DFT results

According to PET-OMAD-S (machine-learned potential), Cu2 Pt1 Ti1 (I4/mmm, tetragonal) has a B_0 of 173 GPa.
At the HSE06 level, Pt1 Rh1 (P4/nmm, tetragonal) shows a computed band-gap energy of 0.00 eV.
According to MACE-MPA-0 (machine-learned potential), V2 W3 (R-3m, rhombohedral) has an elastic constant C44 of 121.4 GPa, a ν_VRH of 0.354, a polycrystalline P-wave velocity of 5.505 km s⁻¹, a transverse elastic wave velocity in the polycrystal of 2.617 km s⁻¹ and an elastic Debye temperature θ_D of 354.4 K.
At the PBEsol level, Ca1 P1 Zn1 (C2/m, monoclinic) (+3% [010] uniaxial strain) shows a volume per atom of 20.7 A^3/atom.
At the PBEsol level, Ca1 P4 Ru4 Sr3 (I4mm, tetragonal) shows a density of electronic states g(E) within roughly 0.4 eV on either side of the Fermi level of 0.556 states/eV per atom, a polycrystalline shear modulus in the Voigt-Reuss-Hill approximation of 34.54 GPa, a VRH-averaged elastic modulus E of 81.78 GPa, a maximum phonon frequency at Γ (simulation cell) of 386.4 cm^-1, a ν_VRH of 0.184 and a polycrystalline P-wave velocity of 4.195 km s⁻¹.
At the r2SCAN level, Fe1 La1 Mn1 Si2 (I-4m2, tetragonal) shows a density of electronic states g(E) within roughly 0.2 eV on either side of the Fermi level of 0.592 states/eV per atom, a spin polarisation near the Fermi level of -39.25 % and a max. atomic spin moment m_s of 3.597 Bohr magnetons.
At the LDA (VWN) level, beta-MoGe2 (I4/mmm) shows a density of electronic states g(E) within roughly 0.2 eV on either side of the Fermi level of 0.250 states/eV per atom and an average Fermi velocity of 3.862 10⁵ m/s.
At the PBEsol level, Al2 Co1 Pt1 (P2_1, monoclinic) shows a volume per atom of 13.2 A^3/atom.